{"compound": "pair of neutral Ca atoms in vacuum", "system": "lowest state found, impact parameter b = 0, vs. E_cm", "method": "scalar-relativistic MP2", "remark": "not checked against measurements; less sure, as one determinant describes the pair poorly", "distance of closest approach (at 10 eV) [Å]": 1.726}
{"compound": "Cu2Al3", "space_group": "P-3m1", "system": "Va_Al defect", "method": "DFT (r2SCAN)", "remark": "not checked against measurements; its lowest form is Cu vacancy plus Cu on Al's site", "binding energy (positive if they attract) (Cu vacancy and Cu on Al's site) [eV]": 0.12}
{"compound": "gaseous Zr(NEt2)2", "system": "name: bis(diethylamido)zirconium", "method": "ωB97X-D3(BJ)", "remark": "a ground state's spin is unsure", "Zr-N distance (center to ligand) [Å]": 2.010, "N-Zr-N angle [degrees]": 127}
{"compound": "alpha-quartz SiO2", "system": "F_i-F_O associate, C1-symmetric defect with net charge 0", "method": "DFT (r2SCAN)", "bond length F-Si (the shortest at the defect) [Å]": 1.581, "bond length F-Si (the 2nd shortest at the defect) [Å]": 1.589, "net spin moment [μB]": 0}
{"compound": "aqueous cleavage of the Al-O bond of Al(OH)2(H2O)-OSi(OH)3 (a cluster model of a silicate of Al) by HF2⁻ with NH4⁺", "system": "via initial addition of the incoming ligand to the metal, 1 M etchant as a preformed complex, 3 added explicit waters", "method": "ωB97M-V/SMD//B3LYP-D4", "remark": "this method missed its lab check; in ωB97M-V/SMD it lies below a neighboring minimum, so is no barrier from that side; includes the metal's uptake of water; the metal may hold too few waters; forms with a further bridge, which can be much lower, were left out", "Gibbs energy of the fourth transition state relative to the separated reactants (Al-O breaks, 25 °C) [kJ/mol]": -46.8}
{"compound": "gas-phase reaction BH3 + H2O → BH2(OH) + H2", "method": "ωB97M(2)//PBE0-D3(BJ)", "reaction enthalpy at 298 K [kJ/mol]": -134.1}
{"compound": "Mo + Hf system (two neutral atoms in free space)", "system": "spin-polarized (unrestricted), lowest state found", "method": "scalar-relativistic ωB97M-V", "remark": "unlike r2SCAN's", "net number of unpaired spins (1.6 Å apart)": 0.00}
{"compound": "monoclinic P21/c HfO2 doped with 6.25% Ce on the cation sites", "system": "film constrained in plane to the (111) net of the polar phase, biaxially strained by -1%, own lowest-energy orientation, alloy modeled by one Hf30Ce2O64 SQS", "method": "r2SCAN+rVV10", "remark": "the monoclinic phase is strongly distorted", "volume per cation site [Å³]": 34.93, "mean in-plane stress (positive if tensile) [GPa]": -0.4}
{"compound": "a-InGaZnO4 (cooling rate 270 K/ps)", "system": "O atom (bonded to 1 In and 2 Zn; 2.59 Å from the defect) at interstitial H (charge -1; as H on metal; nearest metals In at 1.8 Å, Zn at 2.1 Å, In at 2.8 Å, Ga at 3.1 Å and Zn at 3.3 Å)", "method": "LAK on r2SCAN geometries", "remark": "such values missed their lab check; a learned potential made the glass; usually not the lowest form at this charge; includes a lasting rearrangement of the glass", "quadrupole coupling C_Q of ¹⁷O [MHz]": 4.59}
{"compound": "WC", "space_group": "P-6m2", "system": "unsupported 0.71-nm-thick nanosheet with (0001) faces, made, 5 atomic layers, symmetric W termination", "method": "DFT (r2SCAN)", "density of states at the Fermi level [states/(eV atom)]": 0.296}
{"compound": "free-standing (0001) film of 5 cation layers cut from layered hexagonal (P63/mmc) ZnO", "system": "indexed with a = 3.4 Å, b = 3.4 Å, c = 4.4 Å, no adsorbates", "method": "r2SCAN+rVV10", "remark": "not checked against measurements", "surface stress along the cell's 3.42 Å edge (positive if tensile) [N/m]": 2.85, "surface stress perpendicular to the cell's 3.42 Å edge (positive if tensile) [N/m]": 2.85, "magnitude of the shear surface stress along the cell's 3.42 Å edge [N/m]": 0.00}
{"compound": "4H-SiC", "system": "O_C-N_C associate, 4H polytype, charge +1, on the C site with 4 Si at 1.89 Å, atom: N with 3 Si at 1.81 to 1.82 Å, part of the defect", "method": "HSE06 ΔSCF on r2SCAN geometries", "remark": "such values missed their lab check", "core-level N 1s binding-energy shift (relative to N on C's site at charge +1) [eV]": -1.30}